Rh2PtSn4 (#166) / r²SCAN / average volume per atom: 20.4 A^3/atom
BaBi2CuS4 (#63) / r²SCAN+rVV10 / average volume per atom: 24.3 A^3/atom
Rb3Bi3UTe8 (#166) / r²SCAN+rVV10 / average volume per atom: 40.4 A^3/atom
HfZrTiNi3PdAs4 (#6) / r²SCAN / average volume per atom: 16.0 A^3/atom